| formula | space group | functional | remark | result |
|---|---|---|---|---|
| Hg primary knock-on atom in GaSb strained by −1% | - | PBEsol | - | energy of the Frenkel pair 2.73 eV |
| Na4CaMoO6 | Fddd, No. 70 | r2SCAN | - | volume 12.0 Å³/atom |
| 3 × 10¹⁶ cm⁻³ doped, 1.06 µm thick GaP layer | - | VASP (mBJ) | an upper limit | log10 of the tunnelling current at breakdown -20 A/cm² |
| +0.8%-strained cubic SiC(111) with its carbon face fully functionalized by equal numbers of CH3 groups, CN groups and H atoms | - | PBEsol | - | grafting energy 0.381 eV per site |